Task: estimate the HSE result for Mg₂YPd(001) [No. 63] (d_slab = 8.2 Å) (remark: doubtful: it includes the strain energy of another functional's geometry).
Answer: γ_surf 0.99 J m⁻²

Q: What does r²SCAN give for LaAuO₃(100) [No. 11] (d_slab = 3.8 Å)?
A: The γ_surf is 0.62 J m⁻².